Calculated properties

orthorhombic Y3CoO6 [Cmc21] by r2SCAN+rVV10 -> bulk modulus K 147 GPa
InGa3As4 [I-42m] by r²SCAN -> bulk modulus K 68 GPa
Zr9SnO20 [C2/m] by r²SCAN -> bulk modulus K 212 GPa
AgMgGaSe3 [Cm] by r2SCAN+rVV10 -> bulk modulus K 56 GPa
trigonal K2BaBi3O9 [P-3m1] by r²SCAN -> bulk modulus K 121 GPa
orthorhombic Zr3PdC [Cmcm] by r²SCAN -> bulk modulus K 149 GPa
Bi6SbO12 [R-3] by PBEsol -> bulk modulus K 114 GPa
rhombohedral Mn4Fe3Al [R-3m] by r²SCAN -> bulk modulus K 73 GPa
SrNH [Pnma] by r²SCAN -> bulk modulus K 55 GPa
tetragonal Mo4Cr [I4/m] by r²SCAN -> bulk modulus K 225 GPa
tetragonal Cu3InTe4 [P-4m2] by r²SCAN -> bulk modulus K 55 GPa
rhombohedral PbSc2I2 [R-3m] by r2SCAN+rVV10 -> bulk modulus K 26 GPa
monoclinic ordered ZnSiSb0.5P1.5 [C2] by r²SCAN -> bulk modulus K 81 GPa
cubic PbSn7 [P-43m] by r²SCAN -> bulk modulus K 40 GPa
orthorhombic Sm2SeS2 [Immm] by r2SCAN+rVV10 -> bulk modulus K 55 GPa
orthorhombic Sc6Ir5Zn [Immm] by r²SCAN -> bulk modulus K 160 GPa